Formula  Case  Method  Remark  Result
clean Si(001)-2×1, with one Sb atom in the nearest like top site that isn't bonded to the site  reaction GeH4(g) → GeH3* + H* (dissociative adsorption) at the two atoms of one dimer (bare Si and bare Si), 2.36 nm² cell  transition-state theory on RPBE//r2SCAN+rVV10  r2SCAN+rVV10 missed its lab check on barriers  base-10 logarithm of the per-site rate (s⁻¹, per free site) of barrier crossing from the gas at 1 Torr and 400 °C -0.3; base-10 logarithm of the per-site rate (s⁻¹, per free site) of barrier crossing from the gas at 1 Torr and 600 °C 0.5; base-10 logarithm of the per-site rate (s⁻¹, per free site) of barrier crossing from the gas at 1 Torr and 800 °C 1.0; base-10 logarithm of the per-site rate (s⁻¹, per free site) of barrier crossing from the gas at 1 Torr and 1000 °C 1.4
an isolated pair of neutral Ne and Re atoms  lowest electronic state found, relative to the separate atoms  scalar-relativistic Hartree-Fock  not checked against measurements  pair potential V(r) at r = 0.6 Å 598.0 eV; pair potential V(r) at r = 0.7 Å 338.7 eV; pair potential V(r) at r = 0.8 Å 202.4 eV